[HSE06] BiSbTe3 (P2/m, monoclinic), H atom occupying a Te lattice site, ordered alloy, 2n, first shell of 1 Sb plus 2 Bi averaging 3.04 Å (remark: this charge state isn't settled): minimum H–Sb interatomic distance in charge state +1 = 1.75 Å, displacement of H from the lattice site in charge state +1 = 1.22 Å, minimum H–Sb interatomic distance in charge state -1 = 1.73 Å, displacement of H from the lattice site in charge state -1 = 1.29 Å